DFT results

According to r²SCAN, tetragonal SrPd<sub>2</sub>Zn<sub>2</sub> (I4/mmm, tetragonal) has a formation energy of -0.56 eV atom⁻¹.
According to HSE, trigonal RbCu<sub>3</sub>Se<sub>2</sub> (P-3m1, trigonal) has a formation energy of -0.60 eV atom⁻¹.